crystal, method, remark, result, expt.
monolayer HfS2 on Ir(111), r2SCAN+rVV10 with HSE06 band edges, "this method failed a lab check: a barrier's change between two contacts, against spectra", n-type Schottky barrier 0.568 eV; p-type Schottky barrier 1.48 eV, -
cubic CoSi2(110)/cubic CdS(110) stack, r2SCAN+rVV10 with HSE06 band edges, this method failed a lab check: a barrier's change between two metals on one substrate, n-type Schottky barrier 0.380 eV; p-type Schottky barrier 1.73 eV, -
monoclinic MoO2(10-1)/hexagonal AlN(11-20) stack, r2SCAN+rVV10 with HSE06 band edges, this method failed a lab check: a barrier's change between two metals on one substrate, n-type Schottky barrier 3.49 eV; p-type Schottky barrier 2.16 eV, -
Ba/Ge(110) contact, r2SCAN with HSE06 band edges, -, n-type Schottky barrier 0.597 eV; p-type Schottky barrier 0.0554 eV, -
Fm-3m Ca(110) on P63/mmc SrAgP(10-10), r2SCAN+rVV10 with HSE06 band edges, this method failed a lab check: a barrier's change between two metals on one substrate, n-type Schottky barrier 0.628 eV; p-type Schottky barrier 0.314 eV, -
Pnma Ni2Si(100) on P4/nmm BiOI(001), r2SCAN+rVV10 with HSE06 band edges, this method failed a lab check: a barrier's change between two metals on one substrate, n-type Schottky barrier -0.487 eV; p-type Schottky barrier 2.50 eV, -
P21/m NbSe3(10-1) on Ibam Ba2ZnBi2(110), r2SCAN+rVV10 with HSE06 band edges, this method failed a lab check: a barrier's change between two metals on one substrate, n-type Schottky barrier 0.484 eV; p-type Schottky barrier -0.453 eV, -
"hexagonal Re(10-11)/trigonal GeO2(10-10) stack, coincidence cell 4", r2SCAN+rVV10 with HSE06 band edges, this method failed a lab check: a barrier's change between two metals on one substrate, n-type Schottky barrier 1.12 eV; p-type Schottky barrier 4.32 eV, -
Ni(001)–trigonal boria-structured B2O3(01−11) interface, r2SCAN+rVV10 with HSE06 band edges, -, n-type Schottky barrier 3.36 eV, -
P63/mmc C(0001) on R-3 CaPtF6(01-12), r2SCAN+rVV10 with HSE06 band edges, this method failed a lab check: a barrier's change between two metals on one substrate, n-type Schottky barrier 0.661 eV; p-type Schottky barrier 3.99 eV, -
Hf3Si2/ZnTe(110) contact, r2SCAN with HSE06 band edges, this method failed a lab check: a barrier's change between two contacts on one III–V crystal; this method failed a lab check: a barrier's change between two nitrides or other such compounds on Si or Ge, n-type Schottky barrier 0.903 eV; p-type Schottky barrier 1.06 eV, -
ZrNCl monolayer supported on Zr(10-10), r2SCAN+rVV10 with HSE06 band edges, "the sheet didn't stay whole; this method failed a lab check: a barrier's change between two contacts, against spectra", n-type Schottky barrier -0.229 eV; p-type Schottky barrier 3.11 eV, -
"CoSi2/Si(110) contact, with interfacial S", r2SCAN with HSE06 band edges, this method failed a lab check: a barrier's change on adding atoms, n-type Schottky barrier 0.360 eV; p-type Schottky barrier 0.759 eV, -
hexagonal Ti3SiC2(0001)/tetragonal CuGaS2(101) stack, r2SCAN+rVV10 with HSE06 band edges, this method failed a lab check: a barrier's change between two metals on one substrate, n-type Schottky barrier 1.11 eV; p-type Schottky barrier 1.07 eV, -
cubic TiN(100)/rhombohedral KBrO3(11-20) stack, r2SCAN+rVV10 with HSE06 band edges, this method failed a lab check: a barrier's change between two metals on one substrate, n-type Schottky barrier 2.25 eV; p-type Schottky barrier 2.53 eV, -
Ir(111)–rutile-structured MgF2(100) interface, r2SCAN+rVV10 with HSE06 band edges, -, n-type Schottky barrier 3.61 eV, -
orthorhombic YGe(001)/cubic Cu3TaSe4(110) stack, r2SCAN+rVV10 with HSE06 band edges, this method failed a lab check: a barrier's change between two metals on one substrate, n-type Schottky barrier 0.964 eV; p-type Schottky barrier 1.43 eV, -
amorphous Ga0.6Zr0.4O1.03N0.44 on GaN, r2SCAN with hybrid band edges, a learned potential made the glass; this method failed a lab check: barrier for electrons, ΔE_c (Ga0.6Zr0.4O1.03N0.44 relative to GaN) 0.938 eV, -
Yb/Ge(100) contact, r2SCAN with HSE06 band edges, -, n-type Schottky barrier 0.261 eV; p-type Schottky barrier 0.392 eV, -
hexagonal C(0001)/tetragonal SrCu2O2(101) stack, r2SCAN+rVV10 with HSE06 band edges, this method failed a lab check: a barrier's change between two metals on one substrate, n-type Schottky barrier 2.11 eV; p-type Schottky barrier 0.988 eV, -
cubic TbMg(111)/cubic HfO2(111) stack, r2SCAN+rVV10 with HSE06 band edges, this method failed a lab check: a barrier's change between two metals on one substrate; 4f levels left out, n-type Schottky barrier 0.890 eV; p-type Schottky barrier 4.54 eV, -
C2/c Cu6Sn5(100) on F-43m InP(110), r2SCAN+rVV10 with HSE06 band edges, this method failed a lab check: a barrier's change between two metals on one substrate, n-type Schottky barrier 0.384 eV; p-type Schottky barrier 0.998 eV, -
Cu/GaSb(110) contact, r2SCAN with HSE06 band edges, this method failed a lab check: a barrier's change between two contacts on one III–V crystal; this method failed a lab check: a barrier's change between two nitrides or other such compounds on Si or Ge, n-type Schottky barrier 0.347 eV; p-type Schottky barrier 0.190 eV, "Cu on GaSb: Schottky barrier for electrons 0.47 eV (300 K, n-type; average where reported values spread)"
Pt(111)–scheelite-structured LiYF4(101) interface, r2SCAN+rVV10 with HSE06 band edges, -, n-type Schottky barrier 5.24 eV, -
orthorhombic NiSi(001)/orthorhombic BaCl2(100) stack, r2SCAN+rVV10 with HSE06 band edges, this method failed a lab check: a barrier's change between two metals on one substrate, n-type Schottky barrier 2.05 eV; p-type Schottky barrier 4.20 eV, -
"cubic CoGa(110)/trigonal La2O3(0001) stack, coincidence cell 3", r2SCAN+rVV10 with HSE06 band edges, this method failed a lab check: a barrier's change between two metals on one substrate, n-type Schottky barrier 2.56 eV; p-type Schottky barrier 2.72 eV, -
TaN(11-20) (P-6m2)/rhombohedral Ba3P2O8(0001) stack, r2SCAN+rVV10 with HSE06 band edges, this method failed a lab check: a barrier's change between two metals on one substrate, n-type Schottky barrier 1.77 eV; p-type Schottky barrier 5.29 eV, -
P63/mcm Ti5Si3(10-10) on R-3m LaSb5O12(10-14), r2SCAN+rVV10 with HSE06 band edges, this method failed a lab check: a barrier's change between two metals on one substrate, n-type Schottky barrier 0.976 eV; p-type Schottky barrier 3.73 eV, -
cubic Ca(110)/orthorhombic RuSb2(110) stack, r2SCAN+rVV10 with HSE06 band edges, this method failed a lab check: a barrier's change between two metals on one substrate, n-type Schottky barrier -0.0287 eV; p-type Schottky barrier 0.550 eV, -
cubic NdSb(100)/hexagonal InGaO3(10-12) stack, r2SCAN+rVV10 with HSE06 band edges, this method failed a lab check: a barrier's change between two metals on one substrate; 4f levels left out, n-type Schottky barrier -0.331 eV; p-type Schottky barrier 3.63 eV, -
cubic Nb(110)/cubic AlSb(110) stack, r2SCAN+rVV10 with HSE06 band edges, this method failed a lab check: a barrier's change between two metals on one substrate, n-type Schottky barrier 0.804 eV; p-type Schottky barrier 0.750 eV, -
tetragonal Mo3B2(100)/hexagonal YCuO2(11-22) stack, r2SCAN+rVV10 with HSE06 band edges, this method failed a lab check: a barrier's change between two metals on one substrate, n-type Schottky barrier 1.86 eV; p-type Schottky barrier 2.06 eV, -